Simulation summary

## Ga3AsP2 in Imm2
r2SCAN results
ρ: 4.55 g/cm³
energy above the convex hull of competing phases: 4 meV per atom
cohesive energy of the solid: 3.52 eV atom⁻¹

## LaBiO2S in P3m1
r2SCAN results
ρ: 7.12 g/cm³
energy above the convex hull of competing phases: 55 meV per atom
cohesive energy of the solid: 5.18 eV atom⁻¹

## TlI in Cmcm
r2SCAN results
ρ: 6.84 g/cm³
energy above the convex hull of competing phases: -161 meV per atom
cohesive energy of the solid: 2.42 eV atom⁻¹
experiment: density = 7.09 g/cm³ (specific gravity), cohesive energy = 2.1 eV per atom

## Mn3As2 in Amm2
r2SCAN results
ρ: 6.00 g/cm³
cohesive energy of the solid: 3.36 eV atom⁻¹
density of states at the Fermi level: 0.08 per eV per atom

## SbOI in Pnma
r2SCAN+D4 results
ρ: 5.24 g/cm³
energy above the convex hull of competing phases: 43 meV per atom

## CaIr2B2 in Fddd
r2SCAN results
ρ: 10.12 g/cm³
energy above the convex hull of competing phases: -99 meV per atom
cohesive energy of the solid: 6.52 eV atom⁻¹
density of states at the Fermi level: 0.14 per eV per atom

## Na3RhF6 in Fm-3m
r2SCAN+rVV10 results
ρ: 3.51 g/cm³
energy above the convex hull of competing phases: 113 meV per atom
cohesive energy of the solid: 3.94 eV atom⁻¹

## Si2SbH in Pnma
r2SCAN+D4 results
ρ: 3.47 g/cm³

## TlBiCl2F2 in R-3m
r2SCAN results
ρ: 6.04 g/cm³
energy above the convex hull of competing phases: 54 meV per atom
cohesive energy of the solid: 3.24 eV atom⁻¹

## Cs2WBr6 in Fm-3m
r2SCAN+rVV10 results
ρ: 5.10 g/cm³
energy above the convex hull of competing phases: -57 meV per atom
cohesive energy of the solid: 3.41 eV atom⁻¹

## YZrCN in P4/mmm
r2SCAN results
ρ: 6.18 g/cm³
cohesive energy of the solid: 6.93 eV atom⁻¹
density of states at the Fermi level: 0.071 per eV per atom

## ScZr2In in P4/mmm
r2SCAN results
ρ: 6.35 g/cm³
energy above the convex hull of competing phases: 39 meV per atom
cohesive energy of the solid: 4.74 eV atom⁻¹
density of states at the Fermi level: 0.90 per eV per atom

## K3Cd2ZnSb3 in Cmcm
r2SCAN+rVV10 results
ρ: 4.38 g/cm³
energy above the convex hull of competing phases: 21 meV per atom
cohesive energy of the solid: 2.21 eV atom⁻¹

## HfTiCu in I4mm
r2SCAN+rVV10 results
ρ: 9.63 g/cm³
energy above the convex hull of competing phases: 17 meV per atom
cohesive energy of the solid: 5.36 eV atom⁻¹
density of states at the Fermi level: 0.49 per eV per atom

## CsSrI3 in R-3
r2SCAN+rVV10 results
ρ: 3.83 g/cm³
cohesive energy of the solid: 3.27 eV atom⁻¹
experiment: CsSrI3 (Cmcm): density = 4.25 g/cm³ (single crystal, Eu-doped)

## TlBiS2 in R-3m
r2SCAN results
ρ: 7.26 g/cm³
energy above the convex hull of competing phases: -19 meV per atom
cohesive energy of the solid: 3.06 eV atom⁻¹

## BaMg2In2 in I4/mmm
r2SCAN+rVV10 results
ρ: 4.68 g/cm³
energy above the convex hull of competing phases: -20 meV per atom
cohesive energy of the solid: 2.65 eV atom⁻¹
density of states at the Fermi level: 0.43 per eV per atom

## CsBiO2 in C2/c
r2SCAN results
ρ: 6.32 g/cm³
cohesive energy of the solid: 3.62 eV atom⁻¹

## Y6B7F6 in Amm2, spin polarisation off
r2SCAN+rVV10 results
ρ: 4.76 g/cm³
cohesive energy of the solid: 6.21 eV atom⁻¹
density of states at the Fermi level: 0.217 per eV per atom

## Na3CoH6 in R-3
r2SCAN results
ρ: 2.28 g/cm³
energy above the convex hull of competing phases: 20 meV per atom
cohesive energy of the solid: 2.49 eV atom⁻¹

## LaCuSi3 in I4mm
LDA results
ρ: 5.64 g/cm³
density of states at the Fermi level: 0.43 per eV per atom

## BiInSe2I in R3m
r2SCAN+rVV10 results
ρ: 6.21 g/cm³
energy above the convex hull of competing phases: 13 meV per atom
cohesive energy of the solid: 2.95 eV atom⁻¹

## RbN3 in C2/m
r2SCAN results
ρ: 2.80 g/cm³
energy above the convex hull of competing phases: 18 meV per atom
cohesive energy of the solid: 3.94 eV atom⁻¹
experiment: RbN3 (tetragonal, I4/mcm): density = 2.79 g/cm³ (298 K)

## Li2AlCl5 in P21
r2SCAN+rVV10 results
ρ: 1.91 g/cm³
energy above the convex hull of competing phases: 30 meV per atom
cohesive energy of the solid: 3.66 eV atom⁻¹

## CsNiTlAs2 in Cmcm
r2SCAN+rVV10 results
ρ: 6.47 g/cm³
energy above the convex hull of competing phases: 51 meV per atom
cohesive energy of the solid: 3.18 eV atom⁻¹

## tetradymite-type Sb2Te2Se
vdW-DF3-opt2 results
ρ: 6.25 g/cm³
density of states at the Fermi level: 0.002 per eV per atom

## Ti2O3(CNO)2 in P-1
rev-vdW-DF2 results
ρ: 2.59 g/cm³

## NaHoIn6 in P4/mmm
r2SCAN results
ρ: 7.44 g/cm³
energy above the convex hull of competing phases: 33 meV per atom
density of states at the Fermi level: 0.40 per eV per atom

## Ti2Sn in P63/mmc
r2SCAN results
ρ: 6.52 g/cm³
energy above the convex hull of competing phases: 14 meV per atom
cohesive energy of the solid: 4.58 eV atom⁻¹

## SbAsSe3 in R3m
r2SCAN results
ρ: 5.52 g/cm³
energy above the convex hull of competing phases: 58 meV per atom
cohesive energy of the solid: 2.76 eV atom⁻¹

## LaPd2Pt2Cd4 in I4/mmm
PBEsol results
ρ: 11.42 g/cm³
density of states at the Fermi level: 0.36 per eV per atom

## ThCr2Si2-type PrNi2As2
r2SCAN results
ρ: 8.05 g/cm³
energy above the convex hull of competing phases: 22 meV per atom
density of states at the Fermi level: 0.39 per eV per atom